DFT results

Crystal  Symmetry  System  Functional  Remark  Mean phonon-defect scattering rate (1.5 THz) [ns⁻¹]
zinc indium gallium oxide ZnInGaO$_4$  R3m  Al on the Ga site (AlGa), ordered host, 1×10²⁰ defects per cm³ in charge state 0  PBEsol (partly with r2SCAN force constants) + T-matrix and Boltzmann transport  the same calculation in r2SCAN missed its lab check; the real, disordered material conducts heat much less well  0.29